Crystal & System & Method & Remark & Result \\
\hline
C$_2$H$_2$ adsorbate on a clean NiSi(010) substrate, space group Pnma (No. 62, standard setting), b shortest & undissociated, 0.89 molecules/nm² & r²SCAN+rVV10 & the thin slab distorts; the surface is metastable, as it has a lower form & shortest bond from adsorbate C to surface Si 1.88 Å; largest change in C-C bond length on adsorption 0.156 Å; largest change in C-H bond length on adsorption 0.029 Å \\
a-Si$_3$N$_4$ with F and NH (rearranged structure) & one impact of a neutral 25 eV Ar atom, incident along the normal, aimed at a point 0.1 Å from the middle of the widest gap between the top atoms, on a line that passes 0.24 Å from H 1.7 Å below the top and 0.37 Å from N 2.5 Å below the top, slab at 0 K, at the moment of the greatest force on the projectile & DFT-r2SCAN & not checked against measurements; one trajectory, not a mean; a learned potential made the glass & potential energy (relative to the slab at rest and the projectile far away) 8.23 eV \\
a 6-atom Ni cluster on bare θ-TaN(0001), ending in Ta & lowest form found, unreacted with the surface & RPBE & the same calculation in r2SCAN+rVV10 missed its lab check & binding energy per atom against isolated adatoms (positive if bound) 0.05 eV; energy to detach one atom as an isolated adatom 0.26 eV; energy per atom relative to the bulk metal -0.48 eV; binding energy per atom against free atoms (positive if bound) 4.61 eV; energy to split into adsorbed clusters of 4 and 2 atoms 0.44 eV; energy to split into adsorbed clusters of 3 and 3 atoms 0.38 eV \\
a-InGaZnO (In:Ga:Zn = 1:1:4) & Ga atom (bonded to 4 O; 3.37 Å from the defect) at interstitial H (charge -1; as a hydroxyl; nearest metals Zn at 2.2 Å, Zn at 2.4 Å, Zn at 2.4 Å, Ga at 2.6 Å and In at 2.9 Å) & LAK on r²SCAN geometries & such values missed their lab check; a learned potential made the glass; it may ionize in a larger cell; metals trap two of the electrons, and in HSE06 such forms are almost never as stable as charge +1 & quadrupole coupling C_Q of ⁷¹Ga 15.2 MHz \\
SiC* -> C* + Si* on Al-terminated Al$_3$Ti(110) & - & RPBE//rev-vdW-DF2 & not checked against measurements & reaction energy (each species adsorbed separately) 0.63 eV \\
Si$_3$Ge (P-4m2) doped with bismuth to 7.5×10²⁰ cm⁻³ (2.08% of the silicon sites) & ordered alloy, periodic array of neutral dopants, site beside 2 Si and 2 Ge, at the undoped r2SCAN lattice, site symmetry mm2, no spin-orbit coupling & TASK on r²SCAN geometries & not checked against measurements; another form is close in energy, and other methods may prefer it & energy of the conduction valley at 0.33 of the way from Γ to Z relative to the band edge (undoped host) 0.254 eV; change on doping in the energy of the conduction valley at 0.33 of the way from Γ to Z relative to the band edge -0.059 eV \\
NiAs-type platinum monobismuthide & r²SCAN geometry & HSE06 + Boltzmann transport with a constant mean free path & the same calculation in r2SCAN missed its lab check & ordinary weak-field Hall coefficient at 295 K (negative if electron-like) (field along a) -1.22 ×10⁻¹⁰ m³/C; ordinary weak-field Hall coefficient at 295 K (negative if electron-like) (field along c) -1.39 ×10⁻¹⁰ m³/C; ordinary weak-field Hall coefficient at 295 K (negative if electron-like) (averaged over directions) -1.28 ×10⁻¹⁰ m³/C \\
isolated neutral Kr–Xe diatomic system & lowest-energy state found, with respect to the isolated atoms & scalar-relativistic PBE0 & the same calculation in r2SCAN missed its lab check on noble gases' repulsion below 80 eV & interaction energy (2.2 Å apart) 6.771 eV; interaction energy (2.4 Å apart) 3.773 eV; interaction energy (2.6 Å apart) 2.063 eV; interaction energy (2.8 Å apart) 1.104 eV; interaction energy (3 Å apart) 0.576 eV; interaction energy (3.25 Å apart) 0.245 eV \\
Ag_6 on monolayer h-BN & prior to any reaction with the substrate & RPA@PBEsol//r²SCAN+rVV10 & not checked against measurements; its convergence wasn't tested & energy of the heaped or upright form less the flat-lying form 0.19 eV \\
amorphous In-Ga mixed oxide with a molar In-to-Ga ratio of 1:1 & H atom (neighbours In at 1.85 Å (which has 4 O), In at 1.94 Å (4 O); nearest O at 2.70 and 2.71 Å) at an O vacancy holding one H (charge 0; as H on metal; the missing O was bonded to 3 In; nearest metals In at 1.9 Å, In at 2.1 Å, Ga at 3.2 Å, In at 3.3 Å and In at 3.5 Å) & DFT-r2SCAN & not checked against measurements; a learned potential made the glass; it may ionize in a larger cell; this form is never the stable one in HSE06 & isotropic ¹H hyperfine coupling 7.7 MHz; principal ¹H hyperfine value (smallest in size) 6.8 MHz; principal ¹H hyperfine value (middle in size) 7.1 MHz; principal ¹H hyperfine value (largest in size) 9.1 MHz \\
otherwise H-passivated Si(001)-2×1 surface with rebonded SB steps & reaction C2H4(g) → C2H4* (addition to dangling bonds; one C atom bonds to each site) at two neighbouring rebonded atoms at a step's foot (bare Si and bare Si), 4.73 nm² simulation cell & rev-vdW-DF2//r²SCAN+rVV10 & not checked against measurements & reaction energy (from the separated reactants to the product) -2.59 eV \\
isolated neutral F–V diatomic system & lowest electronic state found, unrestricted calculation & scalar-relativistic r²SCAN & - & net number of unpaired spins (0.4 Å apart) 0.00; net number of unpaired spins (0.45 Å apart) 0.00; net number of unpaired spins (0.6 Å apart) 2; net number of unpaired spins (0.7 Å apart) 2; net number of unpaired spins (0.8 Å apart) 2; net number of unpaired spins (0.9 Å apart) 2 \\
amorphous InGaZnO$_4$ with a low mass density of 5.53 g cm⁻³ & O atom (bonded to 2 Ga and 1 Zn; 2.42 Å from the defect) at an O vacancy (charge 0; the missing O was bonded to 1 Ga and 2 Zn; nearest metals Ga at 1.4 Å, Zn at 1.8 Å, Ga at 2.9 Å, Zn at 3.1 Å and Ga at 3.8 Å) & DFT-r2SCAN & not checked against measurements; a learned potential made the glass; with the core hole its sign may differ & initial-state O 1s binding-energy shift (relative to its element's mean in the defect-free film) -0.41 eV; initial-state O 1s binding-energy shift (relative to the same atom without the defect) -0.39 eV \\
pristine bixbyite Y$_2$O$_3$(111) & etch step Cl2(g) → Cl (on 1 O) + Cl (on 3 Y) (Cl2 breaking its Cl-Cl bond), lateral cell size: 1.94 nm² & r²SCAN+rVV10 & - & highest occupied level of the slab (before the step, relative to vacuum) -5.72 eV; lowest unoccupied level of the slab (before the step, relative to vacuum) -2.22 eV; change in the cell's outward dipole (with the products adsorbed, from the surface before the step) -0.26 e Å \\
the gas-phase dissociative electron attachment e⁻ + GeH3(SMe) → GeH2(SMe) + H⁻ & - & r²SCAN-D4//ωB97X-D3(BJ) & not checked against measurements & thermochemical threshold energy at 0 K 2.59 eV \\
gas-phase reaction ReF4 → ReF3 + F & - & ωB97M-V//PBE0-D3(BJ) & - & bond dissociation enthalpy at 298 K 448.0 kJ/mol; Gibbs energy of reaction at 298 K and 1 bar 408 kJ/mol; Gibbs energy of reaction at 500 K and 1 bar 380 kJ/mol; Gibbs energy of reaction at 700 K and 1 bar 353 kJ/mol \\